zinc metasilicate (P-1), neutral vacant zinc site, 30-atom simulation cell / PBE+D3 (remark: doubtful: the moment doesn't fit the electron count, so bands are partly filled on this k-mesh) / net spin moment of the cell 1.439 μB / largest spin moment on one atom 0.148 μB